DFT results

Within transition-state theory on rev-vdW-DF2//r²SCAN+rVV10, the reaction MoO2Cl2 → MoO2Cl* + Cl* at a full inhibitor layer of acetylacetone (enol) (bound by Hacac → C5H7O2* + ½ H2; 2.5 per nm²) on clean Ru(0001) (1.57 nm² cell, gas at 10 Pa) (remark: not checked against measurements; from a constrained structure, not a true saddle; the top may be a constrained point on the way into the layer; with estimated vibrations) is found to have a log10(k/s⁻¹) from the adsorbed state at 400 °C of 9.4.
An O atom (bonded to 2 In and 2 Zn; 3.09 Å from the defect) at an O vacancy holding one H (charge -1; as H on metal; the missing O was bonded to 1 In and 2 Zn; nearest metals Zn at 1.9 Å, Zn at 1.9 Å, In at 2.5 Å, Zn at 3.0 Å and Ga at 3.1 Å) in amorphous In-Ga-Zn-O (In:Ga:Zn = 1:1:4) was studied in DFT (r2SCAN) (remark: such values missed their lab check; a learned potential made the glass; metals trap two of the electrons, and in HSE06 such forms are almost never as stable as charge +1; includes a lasting rearrangement of the glass), where its ¹⁷O quadrupolar coupling constant C_Q equals 2.22 MHz and its ηQ equals 0.72.
the aqueous cleavage of the Si-O bond of Si(OH)F2-OSiH3 (a cluster model of SiO2) by F⁻ (3 further explicit waters, etchant at 1 mol/L, an alternative to the lowest path found, associative path) was studied in ωB97M-V/C-PCM//B3LYP-D4 (remark: this method missed its lab check; rough, as a constrained structure stands in for a saddle), where its overall free-energy barrier ΔG‡ (25 °C, largest climb from the reactants or any earlier minimum) equals 82.1 kJ mol⁻¹.
Within r²SCAN ΔSCF on r²SCAN+rVV10 geometries, a C atom (in C8H10O2Ru; bonded to 3 C and Ru; one of 2 alike) of the adsorbed product of the step Ru(dmbd)(CO)3 → Ru(dmbd)(CO)2* + CO* (dmbd = 2,3-dimethylbutadiene) on clean Mo(110) (coverage 0.89 per nm²) (remark: its lab check passed, but had no case like this; the product may have lower forms; a charge-transfer final state, so the main line may lie higher) is found to have a C 1s core-level binding energy relative to EF (calibrated against one experimental peak) of 284.65 eV.
The reaction MoCl5 → MoCl4* + Cl* at a full inhibitor layer of butylphosphonic acid (bound by BuPO3H2 + OH* → PC4H10O3* + H2O; 3.4 per nm²), less one molecule per cell, on amorphous TiO2 surface with an OH density of 4.1 nm⁻² (1.46 nm² cell, gas at 10 Pa) was studied in transition-state theory on rev-vdW-DF2//r²SCAN+rVV10 (remark: not checked against measurements; from a constrained structure, not a true saddle; one patch of a glass that a learned potential made; the reference layer relaxed to a lower form; with estimated vibrations), where its log10(k/s⁻¹) from the adsorbed state at 400 °C equals 2.8.
The reaction SiCl2(g) + H* → SiHCl2* (insertion in a surface bond) at a surface Si atom on H-terminated Si0.5Ge0.5(001)-(2×1), pseudomorphically strained to Si (−2.0%) (2.36 nm² cell) was studied in transition-state theory on ωB97M-V//r²SCAN+rVV10 (remark: not checked against measurements; one random arrangement of the alloy), where its base-10 logarithm of the per-site rate (s⁻¹, per free site) of barrier crossing from the gas at 1 Torr and 400 °C equals -1.3, its base-10 logarithm of the per-site rate (s⁻¹, per free site) of barrier crossing from the gas at 1 Torr and 600 °C equals -0.7, its base-10 logarithm of the per-site rate (s⁻¹, per free site) of barrier crossing from the gas at 1 Torr and 800 °C equals -0.2, its base-10 logarithm of the per-site rate (s⁻¹, per free site) of barrier crossing from the gas at 1 Torr and 1000 °C equals 0.1, its common logarithm of the rate constant in s⁻¹ for the adsorbed reactant to cross the barrier at 400 °C equals 5.9 and its common logarithm of the rate constant in s⁻¹ for the adsorbed reactant to cross the barrier at 600 °C equals 7.3.
Within r²SCAN+rVV10, (0001)-oriented wurtzite Al0.67Sc0.33N between shorted (111)-oriented aluminum electrodes (8 cation planes thick, ordered alloy with zigzag chains of the rarer cation, fcc Al strained to fit the film, abrupt single-domain model, with 1/3 O added for each outermost cation at its top interface, polarized toward the top interface, planes counted from the interface that the polarization points away from) (remark: not checked against measurements; an electrode reconstructed) is found to have a mean QTAIM charge of the cations in cation plane 7 of 2.22 e and a mean QTAIM charge of the cations in cation plane 8 of 2.12 e.
gaseous SF6 (name: sulfur hexafluoride) was studied in binary-encounter-Bethe (BEB) theory on Hartree-Fock orbitals with an ωB97M-V threshold (remark: its ionization threshold is unsure), where its peak electron-impact total ionization cross section (TICS) equals 7.92 Å².
LiMg2Ga in Fm-3m (r2SCAN structure) was studied in r²SCAN + Boltzmann transport with a constant mean free path (remark: this method missed its lab check; the bands' parts of the mean Hall coefficient nearly cancel, so unequal scattering could change even its sign), where its ordinary Hall effect (OHE) coefficient at 295 K (weak field, negative for electrons) equals 1.24 ×10⁻¹⁰ m³/C.
an isolated pair of neutral Zn and Te atoms (lowest electronic state found, relative to the separate atoms) was studied in scalar-relativistic PBE0 (remark: not checked against measurements), where its energy relative to the separated atoms at R = 0.3 Å equals 9483.7 eV, its energy relative to the separated atoms at R = 0.35 Å equals 6373.6 eV, its energy relative to the separated atoms at R = 0.4 Å equals 4488.0 eV, its energy relative to the separated atoms at R = 0.45 Å equals 3185.4 eV, its energy relative to the separated atoms at R = 0.5 Å equals 2269.0 eV and its energy relative to the separated atoms at R = 0.6 Å equals 1240.8 eV.
Within r²SCAN+rVV10, single Ca atom on free-standing monolayer 1H-MoS2 with one S of the top layer substituted by O (where it lands from above, in a periodic sheet of 81 atoms) (remark: the spin state depends on the k-mesh) is found to have an ε_HOMO relative to E_vac on the atom's side of -3.68 eV and a lowest unoccupied level relative to vacuum on the atom side of -3.45 eV.
Within HISS, a substitutional nitrogen impurity (N_O) in an amorphous oxide of In and Ga in the atomic ratio 1:5 (at an O site originally bonded to Ga at 1.87 Å, Ga at 1.94 Å, In at 2.16 Å) (remark: a learned potential made the glass; not checked against measurements, and a related check on crystals missed; a single hole may be bound too weakly; one site in one model) is found to have a (0/-) acceptor level below the conduction band of 1.98 eV and a (0/-) acceptor level above the valence band of 2.15 eV.